DFT results

compound & symmetry & functional & result \\
\hline
cubic ScZrRuCu & F$\bar{4}$3m & r2SCAN meta-GGA & Sc 3d orbital occupancy per atom 1.8; scandium 3d band centre (filled states only, Fermi level at zero) -2.24 eV; Zr 4d orbital occupancy per atom 3.1; zirconium 4d band centre (filled states only, Fermi level at zero) -2.43 eV; Ru 4d orbital occupancy per atom 7.5; ruthenium 4d band centre (filled states only, Fermi level at zero) -2.40 eV \\
orthorhombic Li$_{5}$CrCl$_{8}$ & Cmmm & r2SCAN+U & Cr 3d orbital occupancy per atom 4.5; occupied Cr 3d band centre relative to the VBM -1.86 eV; Cl 3p orbital occupancy per atom 5.6; occupied Cl 3p band centre relative to the VBM -1.60 eV \\
monoclinic C$_{7}$H$_{4}$AgNO$_{5}$ & P2$_{1}$/c & r2SCAN+rVV10 & Ag 4d orbital occupancy per atom 9.8; occupied Ag 4d band centre relative to the VBM -2.28 eV; C 2p orbital occupancy per atom 2.5; occupied C 2p band centre relative to the VBM -5.06 eV; O 2p orbital occupancy per atom 4.6; occupied O 2p band centre relative to the VBM -4.13 eV \\
ZrAs & R3m & r2SCAN meta-GGA & Zr 4d orbital occupancy per atom 3.1; zirconium 4d band centre (filled states only, Fermi level at zero) -3.00 eV; As 4s orbital occupancy per atom 1.5; arsenic 4s band centre (filled states only, Fermi level at zero) -11.69 eV; As 4p orbital occupancy per atom 3.8; arsenic 4p band centre (filled states only, Fermi level at zero) -3.75 eV \\
(NH4)2Cd3(SO4)3(OH)2·2H2O & Cmc21 & r2SCAN+rVV10 & N 2p orbital occupancy per atom 4.2; occupied N 2p band centre relative to the VBM -7.32 eV; H 1s orbital occupancy per atom 0.4; occupied H 1s band centre relative to the VBM -7.27 eV; Cd 4d orbital occupancy per atom 10; occupied Cd 4d band centre relative to the VBM -5.78 eV \\
cubic SrLaRh$_{4}$ & F$\bar{4}$3m & r2SCAN meta-GGA & La 5d orbital occupancy per atom 2.3; lanthanum 5d band centre (filled states only, Fermi level at zero) -2.30 eV; La 4f orbital occupancy per atom 0.2; lanthanum 4f band centre (filled states only, Fermi level at zero) -1.54 eV; Rh 4d orbital occupancy per atom 8.4; rhodium 4d band centre (filled states only, Fermi level at zero) -2.06 eV \\
orthorhombic KCdRhF$_{6}$ & Imma & r2SCAN meta-GGA & F 2p orbital occupancy per atom 5.7; occupied F 2p band centre relative to the VBM -4.17 eV \\
RbLaHg2Br8 & P-1 & r2SCAN+rVV10 & Rb 4p orbital occupancy per atom 6.0; occupied Rb 4p band centre relative to the VBM -9.35 eV; La 5d orbital occupancy per atom 1.6; La 4f orbital occupancy per atom 0.2; occupied La 4f band centre relative to the VBM -0.95 eV; Hg 5d orbital occupancy per atom 9.9 \\
orthorhombic Mn$_{2}$Pt$_{5}$Ge & Pbam & r2SCAN meta-GGA & Ge 4p orbital occupancy per atom 2.9; germanium 4p band centre (filled states only, Fermi level at zero) -5.21 eV \\
tetragonal Sc$_{2}$Mg$_{2}$Ni & I4/mmm & r2SCAN meta-GGA & Sc 3d orbital occupancy per atom 2.0; scandium 3d band centre (filled states only, Fermi level at zero) -1.75 eV; Ni 3d orbital occupancy per atom 8.9; nickel 3d band centre (filled states only, Fermi level at zero) -2.17 eV \\
orthorhombic Ca2NbWN5 & Cmc21 & r2SCAN meta-GGA & Nb 4d orbital occupancy per atom 3.0; occupied Nb 4d band centre relative to the VBM -2.97 eV; W 5d orbital occupancy per atom 3.5; occupied W 5d band centre relative to the VBM -4.18 eV; N 2p orbital occupancy per atom 4.2; occupied N 2p band centre relative to the VBM -2.36 eV \\
hexagonal Pr$_{2}$Zn$_{17}$ & P6$_{3}$/mmc & r2SCAN meta-GGA & Pr 5d orbital occupancy per atom 3.4; praseodymium 5d band centre (filled states only, Fermi level at zero) -2.05 eV; Zn 3d orbital occupancy per atom 10; zinc 3d band centre (filled states only, Fermi level at zero) -7.68 eV \\
monoclinic CsUO$_{2}$(SeO$_{3}$)Cl & P2$_{1}$/c & r2SCAN meta-GGA & Cs 5p orbital occupancy per atom 6.0; occupied Cs 5p band centre relative to the VBM -5.79 eV; U 6d orbital occupancy per atom 1.7; occupied U 6d band centre relative to the VBM -3.15 eV; U 5f orbital occupancy per atom 2.6; occupied U 5f band centre relative to the VBM -1.70 eV \\
tetragonal Pd$_{4}$Cu$_{3}$Ag & P4/mmm & r2SCAN meta-GGA & Pd 4d orbital occupancy per atom 9.5; palladium 4d band centre (filled states only, Fermi level at zero) -2.17 eV; Cu 3d orbital occupancy per atom 9.8; copper 3d band centre (filled states only, Fermi level at zero) -1.86 eV; Ag 4d orbital occupancy per atom 9.8; silver 4d band centre (filled states only, Fermi level at zero) -4.20 eV \\
YbGa2Al2 & I4/mmm & r2SCAN meta-GGA & Yb 5d orbital occupancy per atom 1.8; ytterbium 5d band centre (filled states only, Fermi level at zero) -3.91 eV; Yb 4f orbital occupancy per atom 13.8; ytterbium 4f band centre (filled states only, Fermi level at zero) -0.52 eV; Ga 4s orbital occupancy per atom 0.9; gallium 4s band centre (filled states only, Fermi level at zero) -7.52 eV \\
Rb2Cu(SO4)2·6H2O & P21/c & r2SCAN+U & S 3p orbital occupancy per atom 1.2; occupied S 3p band centre relative to the VBM -5.86 eV; O 2p orbital occupancy per atom 5.0; occupied O 2p band centre relative to the VBM -3.27 eV \\
rhombohedral Li$_{6}$TeO$_{6}$ (lithium orthotellurate) & R$\bar{3}$ & r2SCAN meta-GGA & Te 5s orbital occupancy per atom 0.7; occupied Te 5s band centre relative to the VBM -8.61 eV; Te 5p orbital occupancy per atom 1.3; occupied Te 5p band centre relative to the VBM -4.76 eV; O 2p orbital occupancy per atom 5.2; occupied O 2p band centre relative to the VBM -1.78 eV \\
LiTl2ZnCl5 & Cmc21 & r2SCAN+rVV10 & Tl 6s orbital occupancy per atom 1.9; occupied Tl 6s band centre relative to the VBM -3.28 eV; Tl 6p orbital occupancy per atom 0.8; Zn 3d orbital occupancy per atom 10; occupied Zn 3d band centre relative to the VBM -6.41 eV; Cl 3p orbital occupancy per atom 5.6 \\
Sr2PtAgSn2 & Pmc21 & r2SCAN meta-GGA & Pt 5d orbital occupancy per atom 9.2; platinum 5d band centre (filled states only, Fermi level at zero) -2.97 eV; Ag 4d orbital occupancy per atom 9.8; silver 4d band centre (filled states only, Fermi level at zero) -5.08 eV; Sn 5s orbital occupancy per atom 1.6; tin 5s band centre (filled states only, Fermi level at zero) -7.35 eV \\
C12H14BiBr5N2 & P21/c & r2SCAN+rVV10 & Bi 6p orbital occupancy per atom 1.7; occupied Bi 6p band centre relative to the VBM -2.98 eV; C 2p orbital occupancy per atom 2.8; occupied C 2p band centre relative to the VBM -5.59 eV; Br 4p orbital occupancy per atom 5.5; occupied Br 4p band centre relative to the VBM -1.17 eV \\
hexagonal Ca$_{6}$GaSb$_{2}$ & P$\bar{6}$2m & r2SCAN+rVV10 & Ga 4s orbital occupancy per atom 1.6; gallium 4s band centre (filled states only, Fermi level at zero) -6.02 eV; Ga 4p orbital occupancy per atom 3.9; gallium 4p band centre (filled states only, Fermi level at zero) -1.29 eV; Sb 5s orbital occupancy per atom 1.8; antimony 5s band centre (filled states only, Fermi level at zero) -9.68 eV \\
orthorhombic Cu$_{2}$HgSnS$_{4}$ & Pmn2$_{1}$ & r2SCAN meta-GGA & Sn 5p orbital occupancy per atom 2.0; S 3p orbital occupancy per atom 4.8; sulfur 3p band centre (filled states only, Fermi level at zero) -4.08 eV \\
hexagonal LiNdSn & P6$_{3}$mc & r2SCAN meta-GGA & Nd 5d orbital occupancy per atom 2.1; neodymium 5d band centre (filled states only, Fermi level at zero) -1.61 eV; Sn 5s orbital occupancy per atom 1.4; tin 5s band centre (filled states only, Fermi level at zero) -6.96 eV; Sn 5p orbital occupancy per atom 3.4; tin 5p band centre (filled states only, Fermi level at zero) -1.52 eV \\
orthorhombic Zn$_{2}$CrO$_{4}$ & Imma & r2SCAN+U & Zn 3d orbital occupancy per atom 9.9; zinc 3d band centre (filled states only, Fermi level at zero) -5.04 eV; Cr 3d orbital occupancy per atom 3.9; chromium 3d band centre (filled states only, Fermi level at zero) -3.12 eV; O 2p orbital occupancy per atom 5.1; oxygen 2p band centre (filled states only, Fermi level at zero) -3.54 eV \\